Calculated properties

Q: What does r2SCAN+rVV10 give for the reaction Ru(tmm)(CO)3 → Ru(tmm)(CO)2* + CO (Ru(tmm)(CO)3 = tricarbonyl(trimethylenemethane)ruthenium) at a full inhibitor layer of aniline (bound by aniline → C6H6N* + H*; 1.7 per nm²), less one molecule per cell, on bare amorphous HfO2 surface (in-plane cell area 1.19 nm²) (remark: not checked against measurements; one patch of a glass that a learned potential made; the reference layer relaxed to a lower form)?
A: The ΔE‡ relative to the separated reactants is 0.30 eV, the ΔE‡ (from the adsorbed state) is 1.42 eV, the ΔE_TS = E_TS(with inhibitor) − E_TS(without inhibitor), best site on each surface is 0.16 eV, the energy change of reaction from isolated reactants to adsorbed products is -0.17 eV and the overall energy change of reaction from isolated reactants to isolated products is 0.32 eV.